3C-SiC:P (F-43m, [P] = 3.0×10²¹ cm⁻³, 6.25% of C sites), periodic array of neutral dopants, at the undoped r2SCAN lattice, no spin-orbit coupling; HSE06 on r2SCAN geometries (remark: this method missed its lab check); electron optical mass 0.387 m0; unscreened Drude plasma energy 3.28 eV
Zn-site-doped ZnO (P63mc, [In]/([In]+[Zn]) = 6.25%, N_In = 2.6×10²¹ cm⁻³), periodic array of neutral dopants, at the undoped r2SCAN lattice, no spin-orbit coupling; TASK on r2SCAN geometries (remark: the same calculation in HSE06 missed its lab check); electron optical mass 0.582 m0; unscreened Drude plasma energy 2.50 eV
SnO2 (P42/mnm) with a substitutional tantalum concentration of 1.7×10²¹ cm⁻³ (6.25% of the tin positions), periodic array of neutral dopants, at the undoped r2SCAN lattice, no spin-orbit coupling; HSE06 on r2SCAN geometries (remark: this method missed its lab check); electron optical mass 0.503 m0; unscreened Drude plasma energy 2.17 eV
InGaZnO4 in the R3m structure with 6.25% H occupancy of the O positions (dopant density 3.1×10²¹ cm⁻³), crystal with Ga and Zn in separate layers, periodic array of neutral dopants, site beside 1 Ga and 3 Zn, at the undoped r2SCAN lattice, no spin-orbit coupling; TASK on r2SCAN geometries (remark: the same calculation in HSE06 missed its lab check); electron optical mass 0.832 m0; unscreened Drude plasma energy 2.25 eV
InGaZnO4 in the R3m structure with 25% Hf occupancy of the Zn positions (dopant density 3.1×10²¹ cm⁻³), crystal with Ga and Zn in separate layers, periodic array of neutral dopants, at the undoped r2SCAN lattice, no spin-orbit coupling; DFT (r2SCAN) (remark: the same calculation in HSE06 missed its lab check); electron optical mass 0.816 m0; unscreened Drude plasma energy 3.22 eV
F-43m SiGe host with bismuth incorporated at 3.12% of the germanium lattice positions (7.3×10²⁰ cm⁻³), ordered alloy, periodic array of neutral dopants, at the undoped r2SCAN lattice, no spin-orbit coupling; LAK on r2SCAN geometries (remark: the same calculation in HSE06 missed its lab check; the mass is rough, as the band is strongly mixed); electron optical mass 0.373 m0; unscreened Drude plasma energy 1.65 eV
heavily hydrogen-doped SnO2 (P42/mnm) with 1.56% oxygen-site substitution (8.6×10²⁰ cm⁻³), periodic array of neutral dopants, at the undoped r2SCAN lattice, no spin-orbit coupling; TASK on r2SCAN geometries (remark: the same calculation in HSE06 missed its lab check); electron optical mass 0.469 m0; unscreened Drude plasma energy 1.59 eV
ZnO in the P63mc structure containing 8.8×10²⁰ molybdenum impurities per cubic centimeter on 2.08% of the zinc lattice positions, periodic array of neutral dopants, at the undoped r2SCAN lattice, no spin-orbit coupling; TASK on r2SCAN geometries (remark: the same calculation in HSE06 missed its lab check); electron optical mass 0.535 m0; unscreened Drude plasma energy 2.13 eV
3C-SiC:Bi (F-43m, [Bi] = 1.5×10²¹ cm⁻³, 3.12% of C sites), periodic array of neutral dopants, at the undoped r2SCAN lattice, no spin-orbit coupling; LAK on r2SCAN geometries (remark: the same calculation in HSE06 missed its lab check; the mass is rough, as the band is strongly mixed); electron optical mass 0.361 m0; unscreened Drude plasma energy 2.40 eV
bulk Si (Fd-3m) containing Te_Si defects at a site fraction of 1.85% (9.2×10²⁰ cm⁻³), periodic array of neutral dopants, at the undoped r2SCAN lattice, no spin-orbit coupling; LAK on r2SCAN geometries (remark: the same calculation in HSE06 missed its lab check; the mass is rough, as the band is strongly mixed); electron optical mass 0.449 m0; unscreened Drude plasma energy 2.38 eV
F-43m InAs host with silicon incorporated at 3.12% of the indium lattice positions (5.6×10²⁰ cm⁻³), periodic array of neutral dopants, at the undoped r2SCAN+rVV10 lattice, no spin-orbit coupling; TASK on r2SCAN geometries (remark: the same calculation in HSE06 missed its lab check; the sampled k-points may miss some valleys); electron optical mass 0.272 m0; unscreened Drude plasma energy 1.68 eV
Re-doped 2H-MoSe2 (P63/mmc, 12.5% of Mo sites substituted, 2.0×10²¹ cm⁻³), bulk layered crystal, periodic array of neutral dopants, at the undoped r2SCAN+rVV10 lattice, no spin-orbit coupling; LAK on r2SCAN+rVV10 geometries (remark: the same calculation in HSE06 missed its lab check; the band is ill-defined at some k-points; the sampled k-points may miss some valleys); electron optical mass 0.807 m0; unscreened Drude plasma energy 1.86 eV
ZnO (P63mc) with Ge on 2.08% of the Zn sites (8.8×10²⁰ cm⁻³), periodic array of neutral dopants, at the undoped r2SCAN lattice, no spin-orbit coupling; DFT (r2SCAN) (remark: the same calculation in HSE06 missed its lab check); electron optical mass 0.528 m0; unscreened Drude plasma energy 2.15 eV
β-Ga2O3:I (C2/m) with [I] = 1.6×10²¹ cm⁻³ (2.78% of the O sites), periodic array of neutral dopants, site beside 3 Ga (1 of them tetrahedral), at the undoped r2SCAN lattice, no spin-orbit coupling; HSE06 on r2SCAN geometries (remark: this method missed its lab check; forms that distort the whole host were lower); electron optical mass 0.447 m0; unscreened Drude plasma energy 2.21 eV
InGaZnO4 (R3m) with Si on 25% of the Ga sites (3.1×10²¹ cm⁻³), crystal with Ga and Zn in separate layers, periodic array of neutral dopants, at the undoped r2SCAN lattice, no spin-orbit coupling; TASK on r2SCAN geometries (remark: the same calculation in HSE06 missed its lab check); electron optical mass 0.694 m0; unscreened Drude plasma energy 2.47 eV
InGaZnO4 in the R3m structure with 25% Ta occupancy of the Zn positions (dopant density 3.1×10²¹ cm⁻³), crystal with Ga and Zn in separate layers, periodic array of neutral dopants, at the undoped r2SCAN lattice, site symmetry m, no spin-orbit coupling; LAK on r2SCAN geometries (remark: the same calculation in HSE06 missed its lab check; another form is close in energy, and other methods may prefer it; the mass is rough, as the band is strongly mixed); electron optical mass 0.846 m0; unscreened Drude plasma energy 3.16 eV
β-Ga2O3:Ge (C2/m) with [Ge] = 3.2×10²¹ cm⁻³ (8.33% of the Ga sites), periodic array of neutral dopants, site beside 4 O, at the undoped r2SCAN lattice, site symmetry m, no spin-orbit coupling; HSE06 on r2SCAN geometries (remark: this method missed its lab check; another form is close in energy, and other methods may prefer it); electron optical mass 0.514 m0; unscreened Drude plasma energy 2.92 eV
F-43m GaAs host with tin incorporated at 1.56% of the gallium lattice positions (3.4×10²⁰ cm⁻³), periodic array of neutral dopants, at the undoped r2SCAN lattice, no spin-orbit coupling; TASK on r2SCAN geometries (remark: the same calculation in HSE06 missed its lab check; the sampled k-points may miss some valleys); electron optical mass 0.191 m0; unscreened Drude plasma energy 1.58 eV
2H-MoS2 (P63/mmc) with Re on 12.5% of the Mo sites (2.3×10²¹ cm⁻³), bulk layered crystal, periodic array of neutral dopants, at the undoped r2SCAN+rVV10 lattice, no spin-orbit coupling; LAK on r2SCAN+rVV10 geometries (remark: the same calculation in HSE06 missed its lab check; the sampled k-points may miss some valleys); electron optical mass 0.827 m0; unscreened Drude plasma energy 1.96 eV
N-site-doped GaN (P63mc, [Te]/([Te]+[N]) = 2.78%, N_Te = 1.2×10²¹ cm⁻³), periodic array of neutral dopants, at the undoped r2SCAN lattice, no spin-orbit coupling; HSE06 on r2SCAN geometries (remark: this method missed its lab check); electron optical mass 0.449 m0; unscreened Drude plasma energy 1.94 eV
Bi-doped 3C-SiC (F-43m, 7.6×10²⁰ cm⁻³, 1.56% of C sites substituted), periodic array of neutral dopants, at the undoped r2SCAN lattice, no spin-orbit coupling; TASK on r2SCAN geometries (remark: the same calculation in HSE06 missed its lab check); electron optical mass 0.315 m0; unscreened Drude plasma energy 1.82 eV
F-43m InAs host with silicon incorporated at 3.7% of the indium lattice positions (6.6×10²⁰ cm⁻³), periodic array of neutral dopants, at the undoped r2SCAN+rVV10 lattice, no spin-orbit coupling; TASK on r2SCAN geometries (remark: the same calculation in HSE06 missed its lab check; the sampled k-points may miss some valleys); electron optical mass 0.284 m0; unscreened Drude plasma energy 1.79 eV
Si3Ge (P-4m2) with Te on 12.5% of the Ge sites (1.5×10²¹ cm⁻³), ordered alloy, periodic array of neutral dopants, at the undoped r2SCAN lattice, no spin-orbit coupling; LAK on r2SCAN geometries (remark: the same calculation in HSE06 missed its lab check; the mass is rough, as the band is strongly mixed; the sampled k-points may miss some valleys); electron optical mass 0.510 m0; unscreened Drude plasma energy 2.86 eV
ZnO (P63mc) with H on 6.25% of the O sites (2.6×10²¹ cm⁻³), periodic array of neutral dopants, at the undoped r2SCAN lattice, site symmetry 3m, no spin-orbit coupling; TASK on r2SCAN geometries (remark: the same calculation in HSE06 missed its lab check; another form is close in energy, and other methods may prefer it; the mass is rough, as the band is strongly mixed); electron optical mass 1.19 m0; unscreened Drude plasma energy 1.75 eV
InGaZnO4 (R3m) with Nb on 25% of the Zn sites (3.1×10²¹ cm⁻³), crystal with Ga and Zn in separate layers, periodic array of neutral dopants, at the undoped r2SCAN lattice, no spin-orbit coupling; TASK on r2SCAN geometries (remark: the same calculation in HSE06 missed its lab check); electron optical mass 0.654 m0; unscreened Drude plasma energy 2.54 eV
ZnO in the P63mc structure containing 8.8×10²⁰ titanium impurities per cubic centimeter on 2.08% of the zinc lattice positions, periodic array of neutral dopants, at the undoped r2SCAN lattice, no spin-orbit coupling; DFT (r2SCAN) (remark: the same calculation in HSE06 missed its lab check); electron optical mass 0.539 m0; unscreened Drude plasma energy 2.12 eV
InGaZnO4 in the R3m structure with 25% La occupancy of the Zn positions (dopant density 3.1×10²¹ cm⁻³), crystal with Ga and Zn in separate layers, periodic array of neutral dopants, at the undoped r2SCAN lattice, no spin-orbit coupling; DFT (r2SCAN) (remark: the same calculation in HSE06 missed its lab check); electron optical mass 0.675 m0; unscreened Drude plasma energy 2.50 eV
F-43m SiGe host with phosphorus incorporated at 3.7% of the silicon lattice positions (8.7×10²⁰ cm⁻³), ordered alloy, periodic array of neutral dopants, at the undoped r2SCAN lattice, no spin-orbit coupling; DFT (r2SCAN) (remark: the same calculation in HSE06 missed its lab check); electron optical mass 0.393 m0; unscreened Drude plasma energy 1.75 eV
F-43m InP host with sulfur incorporated at 1.56% of the phosphorus lattice positions (3.1×10²⁰ cm⁻³), periodic array of neutral dopants, at the undoped r2SCAN+rVV10 lattice, no spin-orbit coupling; DFT (r2SCAN) (remark: the same calculation in HSE06 missed its lab check; the sampled k-points may miss some valleys); electron optical mass 0.262 m0; unscreened Drude plasma energy 1.27 eV
H-doped β-Ga2O3 (C2/m, 1.67% of O sites substituted, 9.5×10²⁰ cm⁻³), periodic array of neutral dopants, site beside 3 Ga (1 of them tetrahedral), at the undoped r2SCAN lattice, site symmetry m, no spin-orbit coupling; TASK on r2SCAN geometries (remark: the same calculation in HSE06 missed its lab check; another form is close in energy, and other methods may prefer it); electron optical mass 0.560 m0; unscreened Drude plasma energy 1.53 eV
heavily tantalum-doped SnO2 (P42/mnm) with 3.12% tin-site substitution (8.6×10²⁰ cm⁻³), periodic array of neutral dopants, at the undoped r2SCAN lattice, no spin-orbit coupling; DFT (r2SCAN) (remark: the same calculation in HSE06 missed its lab check); electron optical mass 0.389 m0; unscreened Drude plasma energy 1.75 eV
SnO2 (P42/mnm) with a substitutional hydrogen concentration of 1.1×10²¹ cm⁻³ (2.08% of the oxygen positions), periodic array of neutral dopants, at the undoped r2SCAN lattice, no spin-orbit coupling; LAK on r2SCAN geometries (remark: the same calculation in HSE06 missed its lab check); electron optical mass 0.574 m0; unscreened Drude plasma energy 1.66 eV